Relaxed structures from a DFT study of W substituting for Ti at the coincidence interface of C54 TiSi2(001) with Ta-terminated WC-type TaN(0001)

They can include metastable forms and reference structures, such as a clean host or a free molecule. Learned potentials proposed many of the starting structures, and made any amorphous part.

A periodic cell (N57Si84Ta76Ti41W), relaxed in r2SCAN with the first 59 atoms held:
259
Lattice="11.873 4.1324 0 2.3153 12.3972 0 0.4343 0.3208 24.1686" pbc="T T T"
Si 9.677 5.184 0.043
Si 1.862 6.778 0.019
Si 11.534 9.243 0.044
Si 6.886 9.517 0.03
Si 9.254 13.651 0
Si 4.654 2.365 0.056
Si 4.646 5.151 0.074
Si 6.914 6.719 0.055
Si 11.966 6.687 0.053
Ti 7.105 4.066 0.214
Ti 4.449 7.797 0.209
Si 2.211 9.549 0.192
Ti 6.93 12.13 0.25
Si 11.642 14.684 0.176
Ti 2.358 3.856 0.275
Ti 9.185 8.05 0.252
Ti 11.47 12.011 0.262
Ti 2.332 12.211 0.251
Si 2.337 1.17 0.476
Si 9.191 10.695 0.472
N 4.454 2.196 20.539
N 1.575 2.393 20.547
N 8.96 4.377 20.502
N 6.085 4.59 20.497
N 3.201 4.788 20.518
N 10.556 6.762 20.51
N 7.686 6.989 20.485
N 4.837 7.207 20.481
N 1.982 7.398 20.511
N 12.201 9.172 20.499
N 9.325 9.377 20.541
N 6.466 9.595 20.469
N 3.54 9.807 20.475
N 8.063 11.978 20.526
N 5.159 12.203 20.525
N 12.563 14.166 20.527
N 9.671 14.342 20.477
N 14.159 16.542 20.509
N 10.945 11.767 20.552
Ta 7.452 3.585 21.884
Ta 4.952 8.907 21.865
Ta 6.556 11.261 21.943
Ta 8.157 13.649 21.947
Ta 4.6 3.892 22.011
Ta 1.677 4.059 21.974
Ta 11.893 5.793 21.985
Ta 8.993 6.063 21.969
Ta 6.201 6.26 21.992
Ta 3.402 6.442 21.974
Ta 10.73 8.451 21.969
Ta 7.803 8.623 21.984
Ta 2.095 9.028 22.011
Ta 12.369 10.837 21.98
Ta 3.634 11.432 21.972
Ta 11.091 13.462 21.982
Ta 12.641 15.888 22.016
Ta 2.965 1.464 22.104
Ta 9.436 11.041 22.095
Si 5.025 10.939 24.163
Ti 3.358 5.925 2.218
Ti 8.181 5.931 2.209
Si 8.247 3.188 2.306
Si 5.747 4.525 2.289
Si 10.539 4.511 2.311
Si 0.973 4.556 2.294
Si 5.794 7.329 2.287
Si 10.562 7.306 2.268
Si 3.291 8.664 2.298
Ti 5.72 10.056 2.286
Si 12.856 11.48 2.322
Ti 8.129 14.202 2.312
Ti 1.025 1.827 2.398
Si 3.483 3.159 2.386
Si 8.051 8.703 2.361
Ti 10.51 10.034 2.394
Si 3.42 11.458 2.381
Si 8.098 11.476 2.423
Si 5.76 12.792 2.429
Si 10.431 12.801 2.405
Ti 12.864 14.195 2.372
Si 8.116 4.555 4.434
Ti 5.764 5.923 4.446
Ti 10.535 5.928 4.439
Si 3.416 7.296 4.431
Si 8.184 7.299 4.422
Si 5.694 8.648 4.428
Si 1.008 0.403 4.483
Ti 3.412 1.807 4.526
Si 1.062 3.226 4.503
Si 5.833 3.209 4.476
Si 3.354 4.556 4.457
Si 10.472 8.633 4.49
Ti 3.359 10.038 4.462
Ti 8.109 10.052 4.496
Ti 12.875 10.059 4.463
Si 5.759 11.418 4.483
Si 10.509 11.45 4.497
Si 8.076 12.834 4.509
Si 12.833 12.805 4.481
Ti 10.48 14.225 4.487
Si 12.879 15.589 4.48
Ti 6.934 7.982 6.545
Si 2.163 2.499 6.644
Si 6.928 2.494 6.642
Ti 4.583 3.866 6.617
Ti 9.343 3.863 6.607
Si 2.233 5.24 6.625
Si 6.994 5.239 6.61
Si 11.749 5.282 6.584
Si 4.518 6.582 6.597
Si 9.279 6.566 6.568
Ti 2.185 7.965 6.587
Ti 11.69 7.993 6.637
Si 4.587 9.352 6.567
Si 9.342 9.381 6.592
Si 2.148 10.732 6.574
Si 11.658 10.729 6.593
Si 6.903 10.766 6.593
Ti 4.551 12.132 6.582
Ti 9.306 12.15 6.615
Si 6.977 13.54 6.642
Si 11.702 13.512 6.591
Si 6.914 9.395 8.645
Si 2.335 1.107 8.71
Si 6.868 6.633 8.684
Ti 9.331 7.959 8.678
Si 2.231 9.387 8.67
Si 4.565 10.713 8.655
Si 9.247 10.721 8.692
Ti 11.677 12.121 8.705
Si 11.671 14.844 8.746
Ti 14.026 16.283 8.676
Si 4.556 2.476 8.786
Ti 2.177 3.858 8.845
Si 9.386 5.234 8.786
Si 4.615 5.268 8.769
Si 2.112 6.598 8.761
Si 11.637 6.605 8.807
Ti 4.537 7.989 8.77
Si 11.686 9.415 8.762
Ti 6.95 12.129 8.783
Si 9.373 13.524 8.783
Ti 6.997 3.869 8.853
Si 8.019 8.636 10.595
Si 3.466 11.528 10.612
W 1.153 1.742 10.794
Ti 7.999 5.977 10.804
Ti 10.317 9.942 10.827
Ti 5.744 10.069 10.824
Ti 13.031 14.287 10.808
Ti 3.26 5.714 10.855
Si 12.884 11.611 10.891
Si 10.438 12.617 10.896
Ti 8.193 14.379 10.868
Si 3.406 3.083 10.995
Si 8.457 3.051 11.026
Si 5.739 4.639 11.013
Si 10.734 4.63 11.021
Si 10.312 7.213 11.028
Si 5.713 7.447 11.031
Si 12.571 8.725 11.036
Si 5.774 12.709 11.004
Si 3.402 8.51 11.075
Si 8.076 11.554 11.083
Ta 7.823 8.652 13.141
Ta 3.661 11.471 13.14
Ta 2.993 1.49 13.242
Ta 4.581 3.864 13.239
Ta 6.189 6.229 13.247
Ta 12.357 10.762 13.237
Ta 11.032 13.492 13.222
Ta 7.376 3.669 13.268
Ta 1.785 4.043 13.268
Ta 11.946 5.801 13.274
Ta 9.122 6.058 13.263
Ta 10.755 8.441 13.272
Ta 4.942 8.872 13.289
Ta 2.023 9.046 13.263
Ta 9.481 11.07 13.266
Ta 6.542 11.263 13.294
Ta 12.59 15.799 13.255
Ta 3.334 6.515 13.367
Ta 8.155 13.591 13.367
N 4.469 2.196 14.749
N 1.585 2.392 14.732
N 8.942 4.372 14.725
N 6.065 4.595 14.747
N 10.587 6.778 14.75
N 7.713 6.986 14.688
N 12.239 9.137 14.739
N 9.332 9.375 14.691
N 6.451 9.59 14.708
N 3.546 9.817 14.709
N 10.951 11.772 14.716
N 5.157 12.205 14.71
N 12.546 14.149 14.727
N 9.663 14.38 14.738
N 14.148 16.535 14.697
N 3.218 4.813 14.756
N 4.851 7.204 14.758
N 1.925 7.414 14.76
N 8.058 11.948 14.768
Ta 7.83 8.648 16.14
Ta 3.666 11.475 16.144
Ta 2.967 1.464 16.174
Ta 7.466 3.644 16.166
Ta 4.584 3.858 16.181
Ta 1.711 4.07 16.178
Ta 11.96 5.815 16.17
Ta 9.083 6.041 16.16
Ta 6.21 6.261 16.165
Ta 3.328 6.473 16.188
Ta 10.706 8.428 16.169
Ta 4.943 8.87 16.161
Ta 2.056 9.084 16.168
Ta 12.319 10.82 16.173
Ta 9.442 11.033 16.174
Ta 6.554 11.253 16.17
Ta 11.05 13.427 16.166
Ta 8.167 13.643 16.189
Ta 12.657 15.824 16.161
N 4.463 2.189 17.634
N 1.588 2.405 17.632
N 8.967 4.369 17.613
N 6.085 4.586 17.618
N 3.206 4.799 17.631
N 10.582 6.762 17.62
N 7.707 6.985 17.61
N 4.828 7.199 17.615
N 1.943 7.415 17.626
N 12.203 9.153 17.625
N 9.323 9.374 17.618
N 6.446 9.591 17.606
N 3.554 9.813 17.606
N 10.938 11.761 17.625
N 8.058 11.975 17.628
N 5.165 12.201 17.619
N 12.55 14.156 17.619
N 9.67 14.368 17.622
N 14.16 16.546 17.614
Ta 4.942 8.868 19.046
Ta 2.964 1.466 19.098
Ta 7.467 3.639 19.057
Ta 4.584 3.855 19.081
Ta 1.704 4.074 19.083
Ta 11.956 5.818 19.078
Ta 9.082 6.038 19.065
Ta 6.203 6.254 19.059
Ta 3.328 6.465 19.074
Ta 10.7 8.433 19.075
Ta 7.826 8.654 19.058
Ta 2.059 9.083 19.071
Ta 12.322 10.821 19.079
Ta 9.444 11.038 19.095
Ta 6.556 11.26 19.066
Ta 3.669 11.477 19.062
Ta 11.055 13.424 19.075
Ta 8.168 13.642 19.076
Ta 12.662 15.821 19.072

A periodic cell (N57Si84Ta76Ti41W), relaxed in r2SCAN with the first 59 atoms held:
259
Lattice="11.873 4.1324 0 2.3153 12.3972 0 0.4343 0.3208 24.1686" pbc="T T T"
Si 9.677 5.184 0.043
Si 1.862 6.778 0.019
Si 11.534 9.243 0.044
Si 6.886 9.517 0.03
Si 9.254 13.651 0
Si 4.654 2.365 0.056
Si 4.646 5.151 0.074
Si 6.914 6.719 0.055
Si 11.966 6.687 0.053
Ti 7.105 4.066 0.214
Ti 4.449 7.797 0.209
Si 2.211 9.549 0.192
Ti 6.93 12.13 0.25
Si 11.642 14.684 0.176
Ti 2.358 3.856 0.275
Ti 9.185 8.05 0.252
Ti 11.47 12.011 0.262
Ti 2.332 12.211 0.251
Si 2.337 1.17 0.476
Si 9.191 10.695 0.472
N 4.454 2.196 20.539
N 1.575 2.393 20.547
N 8.96 4.377 20.502
N 6.085 4.59 20.497
N 3.201 4.788 20.518
N 10.556 6.762 20.51
N 7.686 6.989 20.485
N 4.837 7.207 20.481
N 1.982 7.398 20.511
N 12.201 9.172 20.499
N 9.325 9.377 20.541
N 6.466 9.595 20.469
N 3.54 9.807 20.475
N 8.063 11.978 20.526
N 5.159 12.203 20.525
N 12.563 14.166 20.527
N 9.671 14.342 20.477
N 14.159 16.542 20.509
N 10.945 11.767 20.552
Ta 7.452 3.585 21.884
Ta 4.952 8.907 21.865
Ta 6.556 11.261 21.943
Ta 8.157 13.649 21.947
Ta 4.6 3.892 22.011
Ta 1.677 4.059 21.974
Ta 11.893 5.793 21.985
Ta 8.993 6.063 21.969
Ta 6.201 6.26 21.992
Ta 3.402 6.442 21.974
Ta 10.73 8.451 21.969
Ta 7.803 8.623 21.984
Ta 2.095 9.028 22.011
Ta 12.369 10.837 21.98
Ta 3.634 11.432 21.972
Ta 11.091 13.462 21.982
Ta 12.641 15.888 22.016
Ta 2.965 1.464 22.104
Ta 9.436 11.041 22.095
Si 5.025 10.939 24.163
Ti 3.36 5.927 2.219
Ti 8.182 5.933 2.212
Si 8.25 3.19 2.305
Si 5.749 4.527 2.289
Si 10.542 4.513 2.313
Si 0.975 4.558 2.295
Si 5.793 7.33 2.288
Si 10.565 7.307 2.268
Si 3.292 8.665 2.299
Ti 5.723 10.057 2.287
Si 12.858 11.481 2.324
Ti 8.131 14.204 2.312
Ti 1.026 1.829 2.397
Si 3.486 3.162 2.387
Si 8.053 8.703 2.361
Ti 10.511 10.036 2.393
Si 3.422 11.46 2.381
Si 8.1 11.479 2.422
Si 5.761 12.794 2.428
Si 10.433 12.803 2.405
Ti 12.865 14.197 2.374
Si 8.123 4.553 4.435
Ti 5.771 5.924 4.447
Ti 10.54 5.931 4.44
Si 3.42 7.298 4.431
Si 8.19 7.303 4.425
Si 5.702 8.648 4.432
Si 1.012 0.406 4.483
Ti 3.418 1.808 4.527
Si 1.069 3.225 4.505
Si 5.836 3.211 4.476
Si 3.357 4.558 4.458
Si 10.478 8.635 4.487
Ti 3.364 10.04 4.463
Ti 8.114 10.053 4.494
Ti 12.881 10.06 4.466
Si 5.766 11.419 4.48
Si 10.514 11.451 4.496
Si 8.08 12.837 4.509
Si 12.839 12.805 4.483
Ti 10.486 14.226 4.484
Si 12.883 15.591 4.486
Si 2.168 2.497 6.648
Si 6.931 2.49 6.634
Ti 4.581 3.858 6.619
Ti 9.349 3.872 6.617
Si 2.238 5.236 6.636
Si 7.001 5.236 6.608
Si 11.763 5.292 6.586
Si 4.514 6.577 6.595
Si 9.292 6.57 6.571
Ti 2.189 7.966 6.591
Ti 6.945 7.984 6.551
Ti 11.696 8.001 6.632
Si 4.592 9.347 6.565
Si 9.354 9.387 6.585
Si 2.161 10.738 6.58
Si 11.665 10.736 6.598
Si 6.909 10.762 6.592
Ti 4.564 12.135 6.578
Ti 9.312 12.153 6.612
Si 6.972 13.535 6.644
Si 11.71 13.519 6.588
Si 6.933 9.39 8.65
Si 4.587 10.704 8.644
Si 2.307 1.091 8.71
Si 6.84 6.617 8.686
Ti 9.338 7.959 8.679
Si 2.24 9.392 8.679
Si 9.256 10.726 8.682
Ti 11.694 12.136 8.707
Ti 14.038 16.286 8.678
Si 4.576 2.467 8.796
Ti 7.003 3.877 8.84
Si 9.421 5.242 8.816
Si 4.629 5.26 8.76
Si 2.121 6.599 8.774
Si 11.665 6.613 8.793
Ti 4.541 7.985 8.764
Si 11.684 9.422 8.762
Ti 6.955 12.125 8.786
Si 9.388 13.528 8.774
Si 11.673 14.85 8.751
Ti 2.179 3.865 8.866
Si 8.032 8.603 10.609
Si 3.485 11.484 10.594
Ti 1.184 1.785 10.814
W 8.011 6.017 10.789
Ti 10.289 9.937 10.825
Ti 5.766 10.052 10.825
Ti 13.021 14.287 10.813
Ti 3.331 5.75 10.861
Si 12.93 11.632 10.898
Si 10.469 12.618 10.899
Ti 8.259 14.413 10.861
Si 3.456 3.092 11.006
Si 8.491 3.16 11.022
Si 10.827 4.587 11.027
Si 5.775 4.656 10.998
Si 10.36 7.187 11.027
Si 5.734 7.437 10.997
Si 5.776 12.689 11.032
Si 3.414 8.582 11.057
Si 12.586 8.879 11.062
Si 8.079 11.616 11.097
Ta 7.822 8.656 13.143
Ta 3.666 11.468 13.136
Ta 2.981 1.504 13.241
Ta 4.592 3.872 13.243
Ta 6.177 6.225 13.245
Ta 12.345 10.768 13.237
Ta 11.023 13.498 13.225
Ta 7.381 3.675 13.26
Ta 1.782 4.045 13.274
Ta 11.927 5.799 13.273
Ta 9.1 6.057 13.257
Ta 10.752 8.443 13.266
Ta 4.939 8.86 13.278
Ta 2.018 9.039 13.262
Ta 9.475 11.07 13.269
Ta 6.538 11.256 13.301
Ta 12.602 15.792 13.261
Ta 3.319 6.507 13.378
Ta 8.147 13.591 13.357
N 4.466 2.198 14.748
N 1.583 2.396 14.732
N 8.941 4.374 14.724
N 6.065 4.597 14.746
N 10.583 6.778 14.743
N 7.71 6.983 14.688
N 12.237 9.135 14.738
N 9.329 9.376 14.691
N 6.448 9.585 14.707
N 3.546 9.812 14.707
N 10.946 11.773 14.718
N 5.153 12.203 14.706
N 12.545 14.149 14.73
N 9.658 14.382 14.734
N 14.149 16.532 14.698
N 3.218 4.81 14.761
N 4.846 7.199 14.757
N 1.918 7.415 14.765
N 8.056 11.952 14.767
Ta 7.827 8.647 16.14
Ta 3.665 11.474 16.142
Ta 2.965 1.463 16.174
Ta 7.465 3.644 16.165
Ta 4.582 3.857 16.182
Ta 1.709 4.07 16.18
Ta 11.96 5.815 16.167
Ta 9.083 6.04 16.16
Ta 6.209 6.261 16.164
Ta 3.324 6.472 16.19
Ta 10.704 8.428 16.168
Ta 4.941 8.868 16.159
Ta 2.054 9.084 16.169
Ta 12.315 10.821 16.174
Ta 9.439 11.033 16.174
Ta 6.552 11.253 16.17
Ta 11.047 13.428 16.166
Ta 8.165 13.644 16.187
Ta 12.657 15.824 16.162
N 4.462 2.189 17.634
N 1.587 2.404 17.632
N 8.966 4.369 17.612
N 6.084 4.586 17.618
N 3.205 4.798 17.632
N 10.582 6.762 17.619
N 7.705 6.985 17.609
N 4.827 7.199 17.615
N 1.941 7.415 17.628
N 12.201 9.152 17.625
N 9.321 9.373 17.618
N 6.445 9.59 17.605
N 3.554 9.813 17.605
N 10.936 11.762 17.626
N 8.056 11.975 17.627
N 5.164 12.201 17.618
N 12.548 14.156 17.62
N 9.669 14.369 17.621
N 14.16 16.546 17.613
Ta 4.942 8.868 19.045
Ta 2.963 1.466 19.098
Ta 7.467 3.64 19.056
Ta 4.583 3.855 19.082
Ta 1.703 4.073 19.083
Ta 11.955 5.818 19.077
Ta 9.082 6.038 19.064
Ta 6.202 6.253 19.059
Ta 3.327 6.465 19.075
Ta 10.699 8.432 19.075
Ta 7.826 8.654 19.058
Ta 2.059 9.083 19.072
Ta 12.32 10.821 19.079
Ta 9.443 11.038 19.095
Ta 6.555 11.26 19.066
Ta 3.668 11.477 19.062
Ta 11.054 13.424 19.075
Ta 8.167 13.642 19.076
Ta 12.662 15.821 19.072

A periodic cell (N57Si84Ta76Ti41W), relaxed in r2SCAN with the first 59 atoms held:
259
Lattice="11.873 4.1324 0 2.3153 12.3972 0 0.4343 0.3208 24.1686" pbc="T T T"
Si 9.677 5.184 0.043
Si 1.862 6.778 0.019
Si 11.534 9.243 0.044
Si 6.886 9.517 0.03
Si 9.254 13.651 0
Si 4.654 2.365 0.056
Si 4.646 5.151 0.074
Si 6.914 6.719 0.055
Si 11.966 6.687 0.053
Ti 7.105 4.066 0.214
Ti 4.449 7.797 0.209
Si 2.211 9.549 0.192
Ti 6.93 12.13 0.25
Si 11.642 14.684 0.176
Ti 2.358 3.856 0.275
Ti 9.185 8.05 0.252
Ti 11.47 12.011 0.262
Ti 2.332 12.211 0.251
Si 2.337 1.17 0.476
Si 9.191 10.695 0.472
N 4.454 2.196 20.539
N 1.575 2.393 20.547
N 8.96 4.377 20.502
N 6.085 4.59 20.497
N 3.201 4.788 20.518
N 10.556 6.762 20.51
N 7.686 6.989 20.485
N 4.837 7.207 20.481
N 1.982 7.398 20.511
N 12.201 9.172 20.499
N 9.325 9.377 20.541
N 6.466 9.595 20.469
N 3.54 9.807 20.475
N 8.063 11.978 20.526
N 5.159 12.203 20.525
N 12.563 14.166 20.527
N 9.671 14.342 20.477
N 14.159 16.542 20.509
N 10.945 11.767 20.552
Ta 7.452 3.585 21.884
Ta 4.952 8.907 21.865
Ta 6.556 11.261 21.943
Ta 8.157 13.649 21.947
Ta 4.6 3.892 22.011
Ta 1.677 4.059 21.974
Ta 11.893 5.793 21.985
Ta 8.993 6.063 21.969
Ta 6.201 6.26 21.992
Ta 3.402 6.442 21.974
Ta 10.73 8.451 21.969
Ta 7.803 8.623 21.984
Ta 2.095 9.028 22.011
Ta 12.369 10.837 21.98
Ta 3.634 11.432 21.972
Ta 11.091 13.462 21.982
Ta 12.641 15.888 22.016
Ta 2.965 1.464 22.104
Ta 9.436 11.041 22.095
Si 5.025 10.939 24.163
Ti 3.36 5.925 2.218
Ti 8.181 5.93 2.211
Si 8.247 3.186 2.309
Si 5.747 4.525 2.29
Si 10.539 4.511 2.31
Si 0.973 4.559 2.298
Si 5.794 7.329 2.287
Si 10.565 7.307 2.266
Si 3.293 8.665 2.299
Ti 5.721 10.056 2.286
Si 12.858 11.477 2.322
Ti 8.128 14.205 2.311
Ti 1.026 1.829 2.398
Si 3.485 3.163 2.387
Si 8.052 8.703 2.36
Ti 10.51 10.036 2.396
Si 3.421 11.461 2.382
Si 8.097 11.478 2.422
Si 5.76 12.794 2.428
Si 10.431 12.807 2.403
Ti 12.865 14.195 2.374
Si 8.118 4.553 4.438
Ti 5.768 5.922 4.447
Ti 10.536 5.929 4.436
Si 3.424 7.296 4.429
Si 8.187 7.298 4.423
Si 5.699 8.646 4.427
Si 1.007 0.407 4.483
Ti 3.412 1.81 4.527
Si 1.064 3.227 4.508
Si 5.832 3.211 4.477
Si 3.356 4.556 4.458
Si 10.472 8.63 4.486
Ti 3.363 10.037 4.461
Ti 8.107 10.054 4.492
Ti 12.88 10.065 4.473
Si 5.76 11.421 4.479
Si 10.506 11.456 4.495
Si 8.069 12.838 4.506
Si 12.84 12.801 4.482
Ti 10.48 14.22 4.495
Si 12.882 15.594 4.48
Ti 6.942 7.985 6.547
Si 6.931 2.493 6.643
Ti 4.58 3.861 6.629
Ti 9.349 3.86 6.615
Si 2.23 5.237 6.635
Si 6.997 5.238 6.612
Si 11.749 5.291 6.586
Si 4.518 6.579 6.593
Si 9.29 6.564 6.571
Ti 2.186 7.965 6.586
Ti 11.687 8.002 6.639
Si 4.593 9.348 6.563
Si 9.346 9.386 6.582
Si 2.152 10.731 6.57
Si 11.633 10.709 6.604
Si 6.902 10.764 6.589
Ti 4.551 12.132 6.58
Ti 9.306 12.15 6.608
Si 6.968 13.536 6.639
Si 11.73 13.539 6.6
Si 2.161 2.496 6.651
Si 6.904 9.387 8.648
Si 4.587 10.711 8.65
Si 2.3 1.088 8.714
Si 6.87 6.632 8.686
Ti 9.337 7.969 8.679
Si 2.228 9.378 8.674
Si 9.255 10.736 8.683
W 11.681 12.128 8.713
Ti 14.027 16.273 8.679
Si 4.566 2.467 8.8
Si 9.389 5.239 8.789
Si 4.625 5.267 8.775
Si 2.117 6.598 8.754
Si 11.662 6.607 8.794
Ti 4.533 7.985 8.763
Si 11.677 9.405 8.77
Ti 6.955 12.128 8.778
Si 9.373 13.528 8.765
Si 11.674 14.86 8.759
Ti 2.176 3.865 8.865
Ti 7.003 3.868 8.855
Si 8.012 8.613 10.598
Si 3.48 11.509 10.599
Ti 1.176 1.794 10.814
Ti 7.999 5.968 10.805
Ti 10.278 9.936 10.82
Ti 5.753 10.059 10.822
Ti 13.04 14.285 10.809
Ti 3.256 5.732 10.851
Si 12.935 11.607 10.887
Si 10.42 12.633 10.891
Ti 8.254 14.39 10.862
Si 3.469 3.085 11.003
Si 8.493 3.089 11.03
Si 5.72 4.641 11.01
Si 10.789 4.623 11.025
Si 10.339 7.175 11.03
Si 5.707 7.443 11.027
Si 5.778 12.693 11.024
Si 3.416 8.539 11.063
Si 12.55 8.846 11.063
Si 8.067 11.587 11.085
Ta 7.822 8.65 13.142
Ta 3.663 11.47 13.137
Ta 2.986 1.503 13.238
Ta 6.186 6.229 13.245
Ta 12.352 10.766 13.229
Ta 11.028 13.491 13.216
Ta 7.377 3.667 13.267
Ta 4.585 3.867 13.252
Ta 1.783 4.048 13.273
Ta 11.936 5.8 13.275
Ta 9.115 6.059 13.264
Ta 10.753 8.444 13.263
Ta 4.94 8.869 13.289
Ta 2.019 9.038 13.256
Ta 9.476 11.068 13.263
Ta 6.54 11.258 13.298
Ta 12.593 15.796 13.252
Ta 3.336 6.511 13.371
Ta 8.15 13.588 13.362
N 4.468 2.196 14.75
N 1.586 2.397 14.732
N 8.942 4.37 14.723
N 6.069 4.594 14.749
N 10.585 6.78 14.743
N 7.711 6.985 14.69
N 12.24 9.137 14.735
N 9.331 9.377 14.689
N 6.448 9.587 14.71
N 3.543 9.812 14.707
N 10.949 11.771 14.713
N 5.155 12.204 14.706
N 12.545 14.148 14.723
N 9.662 14.378 14.734
N 14.147 16.531 14.694
N 3.219 4.812 14.762
N 4.849 7.202 14.76
N 1.925 7.412 14.759
N 8.058 11.949 14.767
Ta 7.829 8.648 16.14
Ta 3.665 11.474 16.142
Ta 2.966 1.463 16.174
Ta 7.466 3.643 16.166
Ta 4.584 3.857 16.183
Ta 1.71 4.07 16.18
Ta 11.96 5.815 16.167
Ta 9.083 6.04 16.159
Ta 6.21 6.261 16.166
Ta 3.326 6.472 16.19
Ta 10.706 8.429 16.167
Ta 4.942 8.869 16.161
Ta 2.055 9.084 16.167
Ta 12.318 10.82 16.171
Ta 9.44 11.032 16.172
Ta 6.553 11.253 16.17
Ta 11.049 13.426 16.164
Ta 8.166 13.643 16.188
Ta 12.657 15.823 16.159
N 4.463 2.189 17.634
N 1.587 2.404 17.631
N 8.967 4.369 17.611
N 6.085 4.585 17.619
N 3.206 4.798 17.632
N 10.582 6.762 17.618
N 7.706 6.985 17.609
N 4.828 7.199 17.616
N 1.942 7.415 17.626
N 12.202 9.153 17.625
N 9.323 9.373 17.617
N 6.446 9.59 17.606
N 3.553 9.813 17.605
N 10.937 11.761 17.624
N 8.057 11.975 17.627
N 5.164 12.201 17.618
N 12.549 14.155 17.617
N 9.67 14.367 17.621
N 14.16 16.546 17.612
Ta 4.942 8.868 19.046
Ta 2.964 1.466 19.098
Ta 7.467 3.639 19.057
Ta 4.584 3.855 19.082
Ta 1.703 4.074 19.083
Ta 11.956 5.818 19.077
Ta 9.082 6.038 19.064
Ta 6.203 6.253 19.06
Ta 3.327 6.465 19.074
Ta 10.699 8.432 19.074
Ta 7.826 8.654 19.058
Ta 2.059 9.083 19.071
Ta 12.321 10.821 19.078
Ta 9.443 11.038 19.095
Ta 6.556 11.259 19.066
Ta 3.668 11.477 19.062
Ta 11.054 13.424 19.074
Ta 8.168 13.642 19.076
Ta 12.662 15.821 19.071
